Calculated properties

Task: estimate the r2SCAN on HSE06 geometries result for substitutional Re on the Zn site in zincite (ZnO) (charge +2, spin 3/2, about Cs symmetry, nucleus: O with 3 Zn at 2.03 to 2.07 Å and 1 Re at 2.04 Å, 2.04 Å from the atom with the most spin).
Answer: ¹⁷O quadrupolar coupling constant CQ -2.11 MHz and Voronoi spin population of the atom 0.131 electrons

Task: estimate the HSE06 ΔSCF result for an O atom (bonded to 3 Al at 1.74 to 1.79 Å; 2.3 Å from the defect's centre; 5.2 Å into the amorphous Al2O3 from the interface) at an O vacancy (charge 0; 4.2 Å into the amorphous Al2O3 from the interface) in a stack of a-Al2O3 on a-In3GaZn2O8 (remark: atoms' shifts narrowly missed their lab check; one small model of the interface).
Answer: core-level shift (CLS) of O 1s from its mean binding energy inside the pristine (defect-free) amorphous Al2O3 0.04 eV